zinc blende AlN with B on 12.5% of the cation sites and La on 12.5% of the cation sites, stress-free, one quasi-random Al36B6La6N48 cell by DFT (PBEsol) (remark: not checked against measurements) → total energy relative to the wurtzite structure 31.6 meV per formula unit
β-Si3N4(0001) with surface densities of 6.0 nm⁻² for NH2 and 6.0 nm⁻² for NH, band of the N-H stretch of weakly hydrogen-bonded NH bonded to two Si (3 modes per cell) at the reacting site before the step N-H* + HfBr4 → N-HfBr3* + HBr, cell covering 1.5 square nanometres by DFT (PBEsol) (remark: not checked against measurements) → integrated IR absorption intensity per cell, polarised along the surface normal 56 km/mol